Calculated properties

Q: What does r2SCAN+rVV10 give for polar orthorhombic Hf$_{0.5}$Zr$_{0.5}$O$_2$ with Sn substituting for 6.25% of the cations ((111) film with ε$_{xx}$ = ε$_{yy}$ = -2% in the film plane, one Hf$_{15}$Zr$_{15}$Sn$_2$O$_{64}$ SQS supercell, homogeneous reversal, former spacer layers carrying the polarization afterwards and former polar layers acting as spacers) (remark: not checked against measurements)?
A: The switching barrier is 48.2 meV per formula unit, the energy of the reversed state relative to the start, with the dopants left in place is -0.3 meV per formula unit, the spontaneous polarization (half the charge switched along c) is 57.0 μC/cm² and the spontaneous polarization (normal to the film) is 34.0 μC/cm².

Task: estimate the transition-state theory with Eckart tunneling on ωB97M-V//ωB97X-D3(BJ) result for the gas-phase protolysis MoCl4 + CH3SH → Mo(CH3S)Cl3 + HCl (remark: this method missed its lab check on rates).
Answer: log10 of the reaction probability per collision (100 °C, high-pressure limit) -8.5, log10 of the reaction probability per collision (200 °C, high-pressure limit) -7.7, log10 of the reaction probability per collision (300 °C, high-pressure limit) -7.1 and log10 of the reaction probability per collision (400 °C, high-pressure limit) -6.7

Task: estimate the HSE result for Cd on Ga's site next to a vacancy of P in zinc-blende GaP [F-43m] (in its lowest form at each charge) (remark: not checked against measurements).
Answer: transition level above valence band (0/-1) 1.57 eV, pressure coefficient of the transition level's height above the valence band (0/-1) -20 meV/GPa and pressure coefficient of the transition level's depth below the conduction band (0/-1) 0 meV/GPa

Q: What does RPBE//rev-vdW-DF2 give for the reaction Zr(N(CH3)2)4(g) + 3 Al(C2H5)3(g) → ZrAl3(s) + 4 CH3NCH2(g) + 9 C2H4(g) + 13/2 H2(g) (remark: this method missed its lab check, putting depositions too far uphill)?
A: The electronic reaction energy is 10.68 eV, the reaction free energy with each gas at 1 bar (200 °C) is -0.85 eV, the reaction free energy with each gas at 1 bar (300 °C) is -2.85 eV and the reaction free energy with each gas at 1 bar (400 °C) is -4.85 eV.

Task: estimate the PBEsol on rescaled r2SCAN geometries result for an unsupported 3.04-nm-thick nanosheet with (111) faces, made of zirconium nitride [Fm$\bar{3}$m, No. 225] (23-atomic-layer slab, Zr termination on both surfaces, 300 K, current ∥ [1$\bar{2}$1]) (remark: not checked against measurements; functionals differ widely on its moments; another spin state competes).
Answer: ballistic conductance per width 27.0 G₀/nm, ballistic conductance per cross-sectional area 0.692 ×10¹⁵ S/m², ratio to the bulk's ballistic conductance per area 0.601, ratio to the bulk's conductivity (at the same constant relaxation time) 0.338 and share of the ballistic conductance in the better-conducting spin channel 50 %

Q: What does rev-vdW-DF2 give for MoOCl$_3$* dissociation to MoOCl$_2$* + Cl* on C$_2$H$_5$/Mo(110) with 3.6 C$_2$H$_5$ species/nm² (simulation cell of 1.12 nm² in the surface plane) (remark: the layer rearranges into a higher form than its reference, and a lower one may exist; further bonds break past the saddle)?
A: The Mo-Cl distance in the transition state (breaking bond) is 2.91 Å, the magnitude of the transition state's imaginary frequency (rigid slab) is 54 cm-1, the net Bader charge on the adsorbate in the transition state is -1.90 e and the zero-point correction to the forward barrier is -0.01 eV.

Q: What does HSE06 ΔSCF on r2SCAN+rVV10 geometries give for a surface Zr atom (bonded to 6 O, and to N of the adsorbate; 1.3 Å below the adsorbate-free surface's top heavy atom) beside the adsorbed product of the step O-H* + O-Zr(C5H5)(NMe2)2* → (O)2Zr(C5H5)(NMe2)* + HNMe2 (earlier: ZrCp(NMe2)3 binds at O-H and loses NMe2 as HNMe2) on hydroxylated m-ZrO$_2$($\bar{1}$11) at a bridging OH coverage of 4.5 nm⁻² (surface coverage 0.75 nm⁻²) (remark: its lab check passed, but had no case like this; its calibration, in a metal, may not carry over; the product may have lower forms; less sure for a transition metal in a compound)?
A: The core-level Zr 3d5/2 binding energy (from the vacuum level of the adsorbate-free surface, calibrated to one measured line) is 186.10 eV.

Q: What does r²SCAN give for oxygen vacancy near the Al$_2$SiO$_5$/GaN(0001) interface (2.4 Å into the amorphous Al2SiO5 from interface 1, the Ga face, (0001), of GaN against Al2SiO5, total charge +1, reaction: among the atoms of Si-H-Si, a step that breaks O-Al, O-Si, O-Al and Si-H and forms O-H, Al-O and Si-Si) (remark: one path at one site in one model; a more direct path may be much lower; the products have a lower arrangement; not checked against measurements)?
A: The reverse barrier is 1.79 eV.

Q: What does r²SCAN give for fluorine trapped by the tungsten vacancy in tungsten carbide [P$\bar{6}$m2, No. 187] (F coordination: 2 W + 6 C, incl. E$_f$(V_W) vs. elemental W, F source: HF, H$_2$ released) (remark: not checked against measurements)?
A: The solution energy (without zero-point energy) is 8.13 eV and the solution energy (with zero-point energy) is 8.10 eV.

Q: What does HSE06 on r2SCAN geometries give for GaAs (F-43m) with Y replacing 3.12% of the Ga atoms (6.9×10²⁰ cm⁻³) (periodic dopants in the neutral charge state, lattice vectors of the r2SCAN-relaxed undoped host, spin-orbit effects omitted) (remark: not checked against measurements)?
A: The number of free carriers per dopant in the host's bands is 0.00, the calculated band gap of the undoped host is 1.304 eV and the calculated gap between the doped cell's filled and empty bands (at the sampled k-points) is 1.388 eV.

Task: estimate the ωB97M-V//ωB97X-D3(BJ) result for AsH$_2$(NiPr$_2$)⁺ → AsH$_2$ + NiPr$_2$⁺ (rearranged), gas phase (remark: not checked against measurements; the ion is at best metastable).
Answer: dissociation energy at 0 K -0.59 eV

Task: estimate the r2SCAN molecular dynamics result for the recoil ejection of AlCl2 from the surface of rearranged amorphous Al2O3 with OH, then modified by replacing OH with Cl (5.4 per nm²) (kick along the outward normal to the group AlCl2 as a whole, which has 2 Al-O bonds to the surface and whose Al lies 1.77 Å below the highest atom, 1.11 nm² cell at 0 K, one trajectory after a recoil of 23.68 eV) (remark: a learned potential made the glass).
Answer: kinetic energy of the AlCl2 along the normal (at 61.57 fs) 11.44 eV, kinetic energy of the AlCl2 along the normal (at 72.07 fs) 10.16 eV, kinetic energy of the AlCl2 along the normal (at 82.57 fs) 9.55 eV and kinetic energy of the AlCl2 along the normal (at 94.57 fs) 9.24 eV

Q: What does PBEsol on HSE06 geometries give for the Ge–Se complex ($\mathrm{Ge_{Si}}$–$\mathrm{Se_{Si}}$) in diamond cubic silicon (charge +1, spin 1/2, about C3v symmetry, nucleus: Si with 4 Si at 2.35 to 2.36 Å, 3.67 Å from the atom with the most spin, mean of 3 alike) (remark: probably depends on the cell's size)?
A: The net spin on the atom (in its Voronoi cell) is 0.010 electrons.

Q: What does r²SCAN give for Ti-doped 3C-SiC (F-43m) with 6.25% of the Si sites substituted (3.0×10²¹ cm⁻³) (periodic dopants in the neutral charge state, lattice vectors of the r2SCAN-relaxed undoped host, spin-orbit effects omitted) (remark: not checked against measurements)?
A: The shift on doping of the lowest level into which the conduction band edge splits is -2.688 eV, the spectral weight of the lowest level into which the conduction band edge splits is 8 %, the shift on doping of the second-lowest level into which the conduction band edge splits is 0.025 eV and the spectral weight of the second-lowest level into which the conduction band edge splits is 84 %.

Task: estimate the HSE result for Tc replacing Ge ($\mathrm{Tc_{Ge}}$) in argutite (germanium dioxide) (energetically preferred configuration in each charge state) (remark: not checked against measurements).
Answer: transition level above valence band (+2/+1) 0.53 eV, pressure coefficient of the transition level's height above the valence band (+2/+1) -4 meV/GPa and pressure coefficient of the transition level's depth below the conduction band (+2/+1) 57 meV/GPa

Task: estimate the HSE06 on r2SCAN geometries result for an O atom (bonded to 1 In and 2 Ga; 2.51 Å from the defect) at an O vacancy (charge +2; the missing O was bonded to 3 Ga; nearest metals Ga at 2.0 Å, Ga at 2.2 Å, Ga at 2.3 Å, Ga at 3.2 Å and In at 3.5 Å) in amorphous In-Ga oxide (In:Ga = 1:1) (remark: such values missed their lab check; a learned potential made the glass).
Answer: quadrupole coupling C_Q of ¹⁷O 6.30 MHz

Task: estimate the HSE06 ΔSCF on r2SCAN+rVV10 geometries result for a C atom (in C8H21N2Sn; bonded to 3 H and C; one of 3 alike) of the adsorbed product of the step O-H* + Sn(tBu)(NMe2)3 → O-Sn(tBu)(NMe2)2* + HNMe2 on α-cristobalite SiO$_2$(101) surface with 4.9 single silanol groups per nm² (surface coverage 0.61 nm⁻²) (remark: not checked against measurements; the product may have lower forms).
Answer: core-level C 1s binding-energy shift (relative to C bonded to 3 H and C in gaseous Sn(tBu)(NMe2)3) 0.25 eV

Task: estimate the r2SCAN+rVV10 result for the reaction PH3(g) + Cl* → PH2* + HCl(g) (exchange with a surface group; the molecule's H atom bonds to the surface group's Cl atom, and the rest of the molecule stays on the surface) at a surface In atom at the trench's edge on otherwise clean InAs(001)-β2(2×4) (a neighbouring As bears H, 2.96 nm² cell) (remark: not checked against measurements).
Answer: adsorption energy before reaction (negative if bound) -0.83 eV, reaction energy (from the separated reactants to the separated products) 1.11 eV, reaction energy (from the separated reactants to the separated products, at the best site found) 0.69 eV, reaction energy (from the separated reactants to the adsorbed products, before desorption) 0.49 eV and desorption energy of the gaseous product 0.62 eV

Task: estimate the r2SCAN+rVV10 result for the reaction Ga-O + H2S → Ga-SH + H-O of one molecule with one Ga-O bond in a-Ga$_2$O$_3$ (scission of a representative 1.88 Å bond, with 4 O around the attacked gallium and 3 Ga around the leaving oxygen, whose other bonds lie 123° and 136° from it) (remark: a learned potential made the glass; the molecule falls apart with no barrier).
Answer: calculated gap of the cell at Γ (in the product) 2.14 eV

Q: What does r2SCAN on HSE06 geometries give for vanadium replacing B in boron nitride [F$\bar{4}$3m, No. 216] (charge -1, spin 3/2, about C3v symmetry, nucleus: V with 4 N at 1.85 to 1.86 Å, part of the defect and with the most spin)?
A: The net spin on the atom (in its Voronoi cell) is 2.127 electrons.

Q: What does r²SCAN give for an O atom (bonded to 4 Zn; 3.72 Å from the defect) at an O vacancy with one H 2.2 Å away (charge -1; as H on metal; the missing O was bonded to 1 In and 3 Zn; the metals nearest to the vacant site are Zn at 1.6 Å, In at 1.9 Å, Zn at 2.1 Å, Zn at 2.2 Å and Zn at 3.2 Å) in In-Zn-O in the amorphous phase (In:Zn at. ratio 1:3) (remark: not checked against measurements; a learned potential made the glass; the structure isn't a minimum in HSE06; it may ionize in a larger cell; metals trap two of the electrons, and in HSE06 such forms are almost never as stable as charge +1; without the cell's charged background, about 0.2 eV higher per unit of positive charge; with the core hole its sign may differ)?
A: The initial-state O 1s binding-energy shift (relative to its element's mean in the defect-free film) is -0.07 eV and the initial-state O 1s binding-energy shift (relative to the same atom without the defect) is -0.07 eV.

Q: What does PBE0-D3(BJ) on r2SCAN+rVV10 geometries give for the reaction Ta-O + HCl → Ta-Cl + H-O of one molecule with one Ta-O bond in a-Ta$_2$O$_5$ (single reaction site picked for a low TS: breaking bond 1.89 Å, first shell of attacked Ta 5 O, first shell of leaving O 2 Ta, angle at leaving atom 160°) (remark: barely checked against measurements; a learned potential made the glass; probably about 0.2 eV too low, to judge by coupled cluster on molecules; the search is unsure in glasses with a metal; the attacked bond doesn't fully break; a higher saddle may lie on the way)?
A: The transition-state energy (relative to the free gas and the empty glass) is 0.40 eV and the activation barrier (from the molecule's lowest state beside the bond) is 0.26 eV.

Task: estimate the HISS result for a missing Ge atom close to the HfO$_2$/Ge(001) heterointerface (in Ge, d = 4.7 Å from interface 1 (top Ge(001) face/HfO$_2$), site CN = 4 (Ge)) (remark: one site in one model; one charge is only metastable; the same calculation in HSE06 missed its lab check).
Answer: transition level above valence band of Ge (+2/+1) -0.19 eV

Task: estimate the collision theory for hard spheres 5 Å across result for the insertion reaction In(CH$_3$)$_3$ + GeH$_2$ → In(GeH$_2$CH$_3$)(CH$_3$)$_2$ in the gas phase (remark: not checked against measurements; no saddle was found, and the real rate may be far lower; may be far slower at low pressure).
Answer: log10 of an upper bound on the rate constant in cm³ molecule⁻¹ s⁻¹ (100 °C, high-pressure limit) -9.5, log10 of an upper bound on the rate constant in cm³ molecule⁻¹ s⁻¹ (200 °C, high-pressure limit) -9.5, log10 of an upper bound on the rate constant in cm³ molecule⁻¹ s⁻¹ (300 °C, high-pressure limit) -9.4 and log10 of an upper bound on the rate constant in cm³ molecule⁻¹ s⁻¹ (400 °C, high-pressure limit) -9.4